Simulation summary

LaSbS2Br2 (P21/c) by B3LYP (remark: it relaxed far from the starting structure) -> calculated band gap 3.62 eV